Calculated properties

Ni$_5$Ge [Cmmm, No. 65] by LDA → net magnetic moment μ 0.10 Bohr magnetons per atom
MgMnSi(100) [P4/nmm, No. 129], film 9.5 angstroms in thickness by HSE06 (remark: doubtful: the result may owe much to the strain of another method's geometry) → net magnetic moment μ 1.20 Bohr magnetons per atom
Ni2Cu [C2/c], (001) surface, 8.1 Å film by HSEsol (remark: doubtful: the cells may be in different spin or electronic states, so their differences needn't come from the stated change) → net magnetic moment μ 0.57 Bohr magnetons per atom
TaMnPt$_2$(100) [I4/mmm, No. 139], film 7.7 angstroms in thickness by r2SCAN → net magnetic moment μ 0.91 Bohr magnetons per atom
MnCoPtGa, (110) film, about 8 Å thick, with Fe for the outermost Co by HSE06 → net magnetic moment μ 1.63 Bohr magnetons per atom
TiVO4 [Imm2], (010) surface, 5.6 Å film by r2SCAN → net magnetic moment μ 0.17 Bohr magnetons per atom
BaMnRuP$_2$(100) [I-4m2, No. 119], film 5.8 angstroms in thickness by WC → net magnetic moment μ 0.50 Bohr magnetons per atom
Mn$_2$FeCo(11-20) [R3m, No. 160], film 7.3 angstroms in thickness by PBEsol (remark: doubtful: the cells may be in different spin or electronic states, so their differences needn't come from the stated change) → net magnetic moment μ 1.03 Bohr magnetons per atom
LaCu$_2$F$_6$(010) [C2/m, No. 12], film 6.1 angstroms in thickness by r2SCAN → net magnetic moment μ 0.11 Bohr magnetons per atom
Fe$_3$Pt$_2$Pd, (101)-oriented film, ~10 Å thick ({301} of the parent tetragonal lattice) by HSE06 → net magnetic moment μ 1.83 Bohr magnetons per atom
AmP [Fm-3m, No. 225] by HLE17 → net magnetic moment μ 3.00 Bohr magnetons per atom
Co$_5$Pd(110) [P4/mmm, No. 123], film 5.4 angstroms in thickness by WC → net magnetic moment μ 1.56 Bohr magnetons per atom
Cr$_4$AgZnTe$_4$Se$_4$ [Imm2, No. 44] by PBEsol → net magnetic moment μ 0.80 Bohr magnetons per atom
fluorite NpO$_2$ by HISS → net magnetic moment μ 1.00 Bohr magnetons per atom
BaCo$_2$F$_6$ [P-31m, No. 162] by PBEsol → net magnetic moment μ 0.67 Bohr magnetons per atom
MoSi3C4 [Fmm2] by PBEsol → net magnetic moment μ 0.19 Bohr magnetons per atom
NaTl$_2$CrCl$_6$(11-20) [P-3m1, No. 164], film 10.3 angstroms in thickness by r2SCAN → net magnetic moment μ 0.30 Bohr magnetons per atom
GdNbO$_4$(110) [C2/c, No. 15], film 14.4 angstroms in thickness by PBEsol → net magnetic moment μ 1.17 Bohr magnetons per atom
MnRh$_2$Pd$_6$ [C2/m, No. 12] by mBEEF (remark: not the ground state) → net magnetic moment μ 0.51 Bohr magnetons per atom
CrIr2Zn [P4/mmm], (110) surface, 5.8 Å film by PBEsol+SOC (remark: doubtful) → net magnetic moment μ 0.20 Bohr magnetons per atom
MnPd$_3$Al$_4$(110) [P4/mmm, No. 123], film 4.2 angstroms in thickness by HSE06 → net magnetic moment μ 0.48 Bohr magnetons per atom
EuMg$_2$Si$_2$ [Fmmm, No. 69] by BEEF-vdW → net magnetic moment μ 1.43 Bohr magnetons per atom
Ir2CoAl, (11-20) film, about 8 Å thick, with Ag for the outermost Al by BEEF-vdW → net magnetic moment μ 0.38 Bohr magnetons per atom
Fe5MnCoNi5 [Cm] by HSE06 → net magnetic moment μ 2.02 Bohr magnetons per atom
ZnVO$_3$(001) [Pnma, No. 62], film 7.5 angstroms in thickness by HSE06 → net magnetic moment μ 0.20 Bohr magnetons per atom
Ni5Al [P-62m], (10-10) surface, 14.9 Å film by HISS → net magnetic moment μ 0.68 Bohr magnetons per atom
Fe$_3$As(0001) [P6$_3$/mmc, No. 194], film 6.3 angstroms in thickness by LDA → net magnetic moment μ 2.05 Bohr magnetons per atom
MnAu$_3$, (100)-oriented film, roughly 8 Å in thickness, outermost Au sites occupied by Ag by WC → net magnetic moment μ 1.07 Bohr magnetons per atom
CsCo2P2 [I4/mmm], (101) surface, 14.1 Å film by PBEsol → net magnetic moment μ 0.07 Bohr magnetons per atom
Ru2CoNi3 [P3m1] by r2SCAN → net magnetic moment μ 0.68 Bohr magnetons per atom
BaLaCo$_2$O$_5$ [P4/mmm, No. 123] by r2SCAN → net magnetic moment μ 0.65 Bohr magnetons per atom
Fe5Si3 [Im-3m] by PBEsol → net magnetic moment μ 0.47 Bohr magnetons per atom; vs observed: Fe5Si3 (D8_8 (Mn5Si3 type), P63/mcm): saturation moment per atom = 0.606 μB (0 K)